Simulation summary

HSE12s gives the (010) surface plane of CdBeSe₂ (Pmc2₁) (film thickness 7.0 Å) an electron affinity of 3.17 eV.
HSE03 predicts that the (101) surface plane of In₅Zr₄Sc (P4/mmm) (film thickness 9.3 Å) (remark: doubtful: it includes the strain energy of another functional's geometry) has a surface energy of 1.54 J/m2.
r2SCAN gives Ga₆Zn₆Mn (C2/m) a formation energy of 0.03 eV/atom.
r²SCAN+rVV10 gives SnCd₄Se₅ (I4/mmm) a density of states within about 0.2 eV of the Fermi level of 0.122 states/eV per atom.
r²SCAN-L gives AuRh₂Zr₂ (P4/mbm) (remark: doubtful: it includes the strain energy of another functional's geometry) a formation energy of -0.69 eV/atom.
HISS predicts that the (100) surface plane of Cs₂SbOF₅ (I4mm) (film thickness 9.5 Å) has a computed band gap of 5.96 eV.
HSE06 gives PdNi4 (I4/mmm) a density of states within about 0.2 eV of the Fermi level of 0.381 states/eV per atom, a spin polarisation near the Fermi level of -41.28 % and a largest spin moment on one atom of 1.111 μB.
HSEsol predicts that MgCdO₂ (P1) has a computed band gap of 2.33 eV.
AM05 gives Ni5In (Cmmm) a computed band gap of 0.00 eV.
HSE06 predicts that In3Al5PAs7 (Pm) has a computed widest gap near the Fermi level of 1.884 eV and a computed gap between filled and empty levels of 1.884 eV.
PBEsol predicts that CsRb3Sc4S8 (R3m) has a bulk modulus of 51 GPa.
LDA predicts that Tl2ZrBr6 (C2/m) has a mean electron effective mass of 1.23 m_e.
HSE06 predicts that the (100) surface plane of WTaO₄ (Pmn2₁) (film thickness 6.9 Å) (remark: doubtful: it includes the strain energy of another functional's geometry) has a surface energy of 1.25 J/m2.
HSE06 gives neutral Po_Sr in MgSr₂PoO₆ (C2/m) (calculated in a cell of 30 atoms) a computed gap between filled and empty levels of 1.490 eV.
HSE06 predicts that Ti_Ca in PtZnCaGe₂ (I-4m2) (1 of 5 replaced) (remark: doubtful: it includes the strain energy of another functional's geometry) has a substitution energy of 2.06 eV.
SevenNet-0 (machine-learned potential) predicts that Ga₂InP₂Sb (Imm2) has a bulk modulus of 52 GPa.